First-principles data

Calculations on hafnium chromium nitride (HfCrN) (P4/nmm) with DFT (PBEsol) yield an atomic volume of 11.6 A^3/atom.
With DFT (PBEsol), we obtain for Y3Ni2Zn (P4/mmm) an atomic volume of 19.6 A^3/atom.